DFT results

1. Nb1 O1 S1 [No. 65]: PET-OMAD-S (machine-learned potential) mean atomic volume 15.2 A^3/atom
2. Pt1 Se4 Ta1 [No. 10], in the TaPtS4 lattice: PBE+D3(BJ) mean nearest-neighbour (NN) spacing 2.531 angstrom, average Se-site bond length (3 nearest neighbors) 2.544 angstrom